Computed values

Within r2SCAN meta-GGA, monoclinic Mn3Al4Ge2 [C2, #5] is found to have a bulk modulus of 86 GPa.
Within r2SCAN meta-GGA, Li3Mn5Ni5Ge5 [C2] is found to have a bulk modulus of 110 GPa.
tetragonal TlCuO [I4_1/a, #88] was studied in r²SCAN+U, where its bulk modulus equals 20 GPa.
Na4CdP2 [Cc] was studied in r²SCAN+rVV10, where its bulk modulus equals 37 GPa.